SnSiGe2 [Pmm2] was studied in GFN1-xTB (tight binding), where its ΔH_mix relative to SnGe (Pmma) and SiGe (Pmma) equals 27.43 meV per atom.